{"formula": "tetragonal In4BiSb3", "sg": "I4mm, #107", "case": "1.5 GPa", "xc": "DFT-PBEsol", "calculated bandgap energy [eV]": 0.00}